formula & space group & system & functional & remark & result \\
\hline
CoAsO$_{4}$ & #12 & -2.4% biaxial strain in the (100) plane & HSE06+D3(BJ) & - & lowest optical phonon at the zone centre (negative if imaginary) 254.7 cm⁻¹ \\
PtCu2Al4 & Cmmm & - & HSE06 & - & volume 14.7 Å³/atom \\
ordered Sr$_{0.5}$Ca$_{0.5}$O$_{2}$ & #5 & +1.5% biaxial strain in the (001) plane & r2SCAN & without LO-TO splitting & highest zone-center phonon frequency 875 cm-1 \\
BaRaPdO$_{3}$ & #15 & - & GAM & doubtful: the cell and its end members may not have kept one structure & energy of mixing from Ra2PdO3 and Ba2PdO3 in the Immm structure 5.412 meV/atom \\
CsRbIBr & #44 & - & PBEsol & - & formation energy -1.75 eV/atom \\
Lu$_{3}$NbN$_{4}$ & #65 & on the lattice of Sc3NbN4 & r2SCAN+SOC & - & density of states within about 0.2 eV of the Fermi level 0.212 states/eV per atom \\
NaSr2AsO & P4/mmm & - & PBEsol & - & bulk modulus 53 GPa \\
RbNaIn$_{2}$Si$_{2}$ & #99 & - & r2SCAN & - & density of states within about 0.2 eV of the Fermi level 0.162 states/eV per atom \\
Ca$_{2}$SnF$_{8}$ & #12 & - & SevenNet-0 (machine-learned potential) & - & bulk modulus 57 GPa \\
BaMg$_{3}$Se$_{4}$ & #194 & - & r2SCAN & - & formation energy -1.60 eV/atom \\
magnesium oxide & - & +4.5% shear strain between [001] and [110] & r2SCAN & - & mean distance to the nearest neighbour 2.102 Å; shortest distance from Mg to its first shell of neighbours 2.102 Å; longest distance from Mg to its first shell of neighbours 2.103 Å \\
Zr3S2Se4 & R3 & +1% uniaxial strain along [0001] & r2SCAN+D3(BJ) & - & mean transverse strain -0.051 % \\
Ge2S3 & R-3 & -1% uniaxial strain along [0001] & r2SCAN+rVV10 & - & volume 21.1 Å³/atom \\
Cu$_{2}$SiS$_{3}$ & #44 & - & HISS & doubtful & hole mass (harmonic mean over directions) 1.011 m_e \\
LaTaO4 & Cmc21 & +1.5% biaxial strain in the (100) plane & DD-RSH-CAM & - & calculated band gap 6.30 eV \\
LiNaNb$_{2}$Se$_{6}$ & #25 & - & vdW-DF3-opt2 & - & density of states within about 0.2 eV of the Fermi level 0.169 states/eV per atom \\